DFT results

Co2PdAl4 [I4/mmm] (double counting: fixed, kelvin: 600) was studied in r2SCAN+DMFT at 600 K with a fixed double counting, paramagnetic, where its band gap of the paramagnetic state from DMFT equals 0.0 eV and its largest persistent on-site moment along one axis in the paramagnetic DMFT solution equals 0.22 Bohr magnetons.

Mn9Nb4Sn5TaTi [I-4] (double counting: fixed, bands: r2scan, kelvin: 600) was studied in r2SCAN+DMFT at 600 K with a fixed double counting, paramagnetic, where its band gap of the paramagnetic state from DMFT equals 0.0 eV, its largest persistent on-site moment along one axis in the paramagnetic DMFT solution equals 0.98 Bohr magnetons and its max. local √⟨m_z²⟩ (DMFT) equals 2.26 Bohr magnetons.

Within r2SCAN meta-GGA, a (01-18) slab of LuRu4Sn2Ta [R-3m] is found to have a work function of 4.23 eV.

Ag3AlP2 [Pm] was studied in r2SCAN+rVV10, where its formation energy equals -0.18 eV/atom.

Within r2SCAN meta-GGA, a (100) slab of Mn4N4Na [I4/m] is found to have a work function of 4.52 eV.

Ba2InTaO6 (barium indium tantalate) [Fm-3m] was studied in r2SCANh, where its calculated E_g^dir equals 5.74 eV, its calculated E_g (with SOC) equals 5.65 eV, its theoretical density equals 7.78 g/cm^3 and its energy above the convex hull of competing phases equals -75 meV atom⁻¹.

Within r2SCAN+U, Ba2CoO4Zn [Pmma] is found to have a formation energy of -2.21 eV/atom.

Ni6Pt5 [P1] was studied in r2SCAN meta-GGA, where its formation energy equals -0.09 eV/atom.

Within r2SCAN meta-GGA, BCoNi [Pnma] is found to have a compression modulus of 263 GPa.

BeO5Zn4 [R-3m] was studied in r2SCAN meta-GGA, where its net magnetic moment μ equals 0.00 Bohr magnetons per atom.

Within HSE06 hybrid DFT, O7Sc2Ti2 [C2/m] is found to have a calculated E_g^dir of 5.67 eV, a theoretical density of 3.45 g/cm^3 and an energy above the convex hull of competing phases of 0 meV atom⁻¹.

CdSe2TeZn2 [Cc] was studied in r2SCAN+rVV10, where its mean atomic volume equals 26.1 A^3/atom.